First-principles data

According to LDA, Y2LaScSi4O14 (C2) (remark: doubtful) has a hole mass (harmonic mean over directions) of 2.442 m_e. At the r2SCAN level, MoW2O9 (Cmmm) (remark: doubtful) shows a hole mass (harmonic mean over directions) of 1.876 m_e. According to r²SCAN+D3(BJ), Sn2S3Se (Cm) (remark: doubtful) has a hole mass (harmonic mean over directions) of 0.583 m_e. According to PBE, a 2D slab of ordered WS1.5Se0.5 (Cm) (3 layers) has a hole mass (harmonic mean over directions) of 0.875 m_e. At the PBEsol level, Mg2BiSb3O12 (Cmm2) shows a hole mass (harmonic mean over directions) of 1.536 m_e, a shear modulus (Hill average) of 86.18 GPa, a Young's modulus (Hill average) of 219.5 GPa, a highest zone-centre vibration of the computed cell of 739.1 cm⁻¹, an energy of mixing from MgBi2O6 and MgSb2O6 in the P42/mnm structure of 3.415 meV/atom and a Poisson's ratio (Hill average) of 0.274. At the PBEsol level, Zn3CdS2Se2 (Pm) shows a hole mass (harmonic mean over directions) of 0.251 m_e. At the PBEsol level, LiCaHSiO4 (P21) shows a hole mass (harmonic mean over directions) of 1.570 m_e. According to PBEsol, Ge2SiCN4O2 (P1) has a hole mass (harmonic mean over directions) of 1.560 m_e and an energy of mixing from GeSiN2O and GeCN2O in the Cc structure of 24.54 meV/atom. At the PBEsol level, Cu3In2AlO6 (C2/m) (remark: doubtful) shows a hole mass (harmonic mean over directions) of 2.650 m_e. According to LDA, Sn3SSe5 (Cm) (remark: doubtful) has a hole mass (harmonic mean over directions) of 0.430 m_e. According to PBE+D3(BJ), HfSnSe4 (C2/m) has a hole mass (harmonic mean over directions) of 0.351 m_e. According to PBEsol, Mg4AsBr3Cl2 (P-62m) (remark: doubtful) has a hole mass (harmonic mean over directions) of 2.630 m_e. At the LAK level, RbCd3HgAs3 (Pmm2) (remark: doubtful: the gap is so narrow that the bands may be inverted) shows a hole mass (harmonic mean over directions) of 1.021 m_e. At the AM05 level, TlSrI3 (Cmcm) shows a hole mass (harmonic mean over directions) of 2.314 m_e. According to PBE, YScInN3 (Amm2) (remark: doubtful) has a hole mass (harmonic mean over directions) of 0.685 m_e. According to GLLB-SC, WMoSe2Te2 (Cm) (remark: doubtful) has a hole mass (harmonic mean over directions) of 1.576 m_e.